Simulation summary

Formula & Space group & Case & Functional & Remark & Result \\
\hline
Cu4TiTe4 & I-42m & - & r2SCAN+rVV10 & - & largest principal value of the r2SCAN BTE lattice thermal conductivity tensor at 300 K 4.95 W m⁻¹ K⁻¹ \\
intermetallic Rb₃AuPb₄ & Pmmn, orthorhombic & - & Boltzmann equation in the hybrid HSE06 & - & off-diagonal share of the lattice thermal conductivity at 300 K in an HSE06 BTE calculation 14.90 %; ratio of maximum to minimum directional lattice thermal conductivity at 300 K from the Boltzmann transport equation with HSE06 2.53; smallest eigenvalue of κ_lat (HSE06, phonon BTE, T = 300 K) 0.23 W m⁻¹ K⁻¹; average phonon broadening relative to mode frequency at 300 K from the BTE with the HSE06 hybrid functional 6.57 %; average lattice thermal conductivity at 300 K (HSE06) 0.352 W m⁻¹ K⁻¹ \\
BiSbSeBr & R3̄m, rhombohedral & - & r²SCAN & - & formation energy from the elements -0.46 eV atom⁻¹ \\
sodium thallium sulfide NaTlS₂ & Pna2₁, orthorhombic & - & r2SCAN+rVV10 & - & density 4.36 g/cm^3; E_compound − E_competing phases 29 meV atom⁻¹; energy of cohesion 3.08 eV atom⁻¹ \\
scandium zinc sulfide Sc₄ZnS₂ & Cmcm, orthorhombic & - & r²SCAN & - & spread of the SC gap Δ(k) over the FS (r2SCAN, incl. any SOC correction) 33 %; defect-free London length λL calculated with r2SCAN, including the spin-orbit correction if any 93 nm; clean-limit coherence length (r2SCAN, with any SOC correction) 198 nm; λ × mean-squared phonon energy from r2SCAN (SOC correction included, if any) 233 meV²; Allen-Dynes logarithmic average frequency ωln (r2SCAN, any SOC correction included) 16.6 meV; thermodynamic critical field Hc at 0 K 14 mT \\
Cu₂MgSiSe₂S₂ & Pmn2₁, orthorhombic & - & HSE06 & - & calculated energy band gap 2.44 eV \\
silver copper gallium selenide AgCuGa₂Se₄ & I4̄, tetragonal & - & r²SCAN & - & density 5.58 g/cm^3; E_compound − E_competing phases 11 meV atom⁻¹; energy of cohesion 3.37 eV atom⁻¹ \\
indium selenide In₂Se & P3̄m1, trigonal & - & Boltzmann equation in r2SCAN+rVV10 & - & average relative linewidth ⟨Γ/ω⟩ at 300 K from the r2SCAN phonon Boltzmann equation 6.01 % \\
Cs2Sn2O3 & Pnma & - & r2SCAN+rVV10 & - & calculated smallest valence-to-conduction band separation at the same k-point 2.88 eV \\
intermetallic Sc₂Ni₂Zn & P4/mbm, tetragonal & (211) face, without spin polarization & r²SCAN & - & surface energy σ 1.43 J/m² \\
Y2In2Se5 & P-3m1 & (0001) surface & r2SCAN+rVV10 & perhaps lowered by a distortion & surface energy σ 0.17 J/m² \\
AuCu3-type YIn₃ & - & - & r²SCAN & - & electrical resistivity of a square nanowire 8 nm wide at 300 K (r2SCAN, with any SOC correction) 28.4 μΩ·cm; electron momentum relaxation time at 300 K (Drude model) 8.5 fs; r2SCAN Ziman electron-phonon resistivity at 77 K, SOC-corrected where applicable 2.66 μΩ·cm; r2SCAN plasma frequency 6.56 eV; r2SCAN phonon-limited temperature coefficient of resistivity α at 300 K with any correction for spin-orbit coupling 0.347 % per K; r2SCAN electrical resistivity anisotropy ratio (max/min, including any SOC correction) 1.00 \\